DFT results

formula, case, theory, remark, result
pristine Co(0001), "I atom (bonded to Si, and to 2 Co of the surface; one of 2 alike) of intact adsorbed SiH2I2, coverage 1.19 per nm²", RPBE ΔSCF on r²SCAN+rVV10 geometries, "its lab check passed, but had no case like this; at best metastable, as a reacted form is lower", "I 3d5/2 binding energy (referenced to the Fermi level, calibrated to one measured line) 620.64 eV"
"NH2/H-terminated Si(100)-(2×1) (one of each per dimer, all NH2 on the same side of the dimer row)", "I atom (bonded to Si) of intact adsorbed SiH2I2, coverage 0.85 per nm²", HSE06 ΔSCF on r²SCAN+rVV10 geometries, "its lab check passed, but had no case like this; at best metastable, as a reacted form is lower", "I 3d5/2 core-level binding energy (CLBE, from the surface's pre-adsorption vacuum level, aligned to one measured peak) 624.23 eV"
hydroxylated m-HfO2(-111) slab with 2.3 singly coordinated and 2.3 bridge-bonded OH groups per nm² of surface, "I atom (in I3Si; bonded to Si; one of 2 alike) of reacted SiI4 (split into I3Si (on Hf and O) and I (on Hf)), coverage 0.76 per nm²", HSE06 ΔSCF on r²SCAN+rVV10 geometries, "its lab check passed, but had no case like this; other products may be lower", "I 3d5/2 core-level binding energy (CLBE, from the surface's pre-adsorption vacuum level, aligned to one measured peak) 625.60 eV"
pristine W(110), "I atom (bonded to 3 W of the surface) of reacted HI (split into I (on W) and H (on W)), coverage 0.88 per nm²", r²SCAN ΔSCF on r²SCAN+rVV10 geometries, "its lab check passed, but had no case like this; other products may be lower", "I 3d5/2 binding energy (referenced to the Fermi level, calibrated to one measured line) 620.29 eV"
fluorinated wurtzite ZnO(10-10) with 11.9 F per nm², "I atom (bonded to 2 Zn of the surface) of reacted SiH2I2 (split into FH2ISi (with F from the slab, with no bond to the surface) and I (on Zn)), coverage 0.75 per nm²", HSE06 ΔSCF on r²SCAN+rVV10 geometries, "its lab check passed, but had no case like this; the surface is metastable, as it has a lower form; other products may be lower", "I 3d5/2 core-level binding energy (CLBE, from the surface's pre-adsorption vacuum level, aligned to one measured peak) 626.64 eV"